At the DFT-PBE level, the (010) surface of GeSiO4 in P21212 (7.0 Å film) shows a computed smallest direct gap of 2.707 eV. At the r2SCAN+rVV10 level, the (11-20) surface plane of Cd<sub>2</sub>HgZn<sub>2</sub>S<sub>5</sub> (cadmium mercury zinc sulfide) in #160 (8.0 Å thin film) shows an ionization energy of 6.3 eV. At the DFT-PBEsol level, Cl substituting for S in CdZnSSe in Pmm2 (1 in 8) (remark: doubtful) shows a substitution energy of 0.8 eV. According to optB88-vdW, copper at the palladium position (CuPd) in ThCr2Si2-type LaPd<sub>2</sub>As<sub>2</sub> (1 out of 10) has a density of states within about 0.4 eV of the Fermi level of 0.361 states/eV per atom. According to DFT-PBE, Ag3NbTeS3 in R3m has a volume of 29 Å³ per atom. At the DFT (LDA) level, neutral arsenic on the titanium site (AsTi) in Cu<sub>4</sub>TiP<sub>2</sub>As<sub>2</sub> in #123 (relative to the pure elements, supercell of 36 atoms) (remark: doubtful: it includes the strain energy of another functional's geometry) shows a formation energy of 3.5 eV. At the PBE+D3(BJ) level, iron at the gallium position (FeGa) (next to 1 Ga, 2 Se and 1 Te) in Ga<sub>3</sub>Te<sub>2</sub>Se in #12 (1 out of 18) (remark: doubtful: the moment doesn't fit the electron count, so bands are partly filled on this k-mesh) shows a net spin moment of the cell of 3.25 μB and a largest spin moment on one atom of 2.797 μB. According to HSE06@PBE, Au3AsS3 in R3c has a computed band gap of 1.9 eV.